First-principles data

1. RuSi in No. 221, compression ∥ [100], all other σ$_{ij}$ = 0: DFT-PBEsol true compressive stress (at 0.8% compressive strain) 3.86 GPa, true compressive stress (at 2% compressive strain) 10.1 GPa, true compressive stress (at 4% compressive strain) 21.6 GPa, true compressive stress (at 6% compressive strain) 34.8 GPa, true compressive stress (at 8% compressive strain) 49.2 GPa, true compressive stress (at 10% compressive strain) 64.3 GPa